We ran GGA-PBEsol on a defect pair of interstitial nitrogen and the silicon vacancy (N(i)–V(Si)) in hafnium disilicide (HfSi2) (Cmcm) (vacancy on the 4c Si site whose nearest neighbor is Si at 2.58 Å, in a hole beside the vacant site) (remark: not checked against measurements) and found that its formation energy relative to that of off-center N on Si's site, at the 4c Si site whose nearest neighbor is Si at 2.58 Å is -0.10 eV, its defect formation energy relative to the lowest-energy N site at the Hf-rich limit where a native defect becomes spontaneous is 1.03 eV, its defect formation energy relative to the lowest-energy N site at the Si-rich limit where a native defect becomes spontaneous is 2.73 eV and its E_f − E_f,min for N sites at mid-range chemical potentials is 1.03 eV.